Within GAM, ZrNaPO5 (space group C2/c, no. 15) ((001) biaxial strain, ε = +3.6%) is found to have an energy at which optical absorption first reaches 10 per micrometre of 4.411 eV, a power reflection coefficient at 589 nm of 9.574 %, an index of refraction at 589 nm of 1.896, an extinction coefficient k at 589 nm of 0.000 and an index of refraction at 193 nm of 1.685.